DFT results

| formula | symmetry | functional | ε$_{s}$ |
|---|---|---|---|
| trigonal gallium aluminum phosphide GaAlP$_{2}$ | P3m1 | LDA | 11.5 |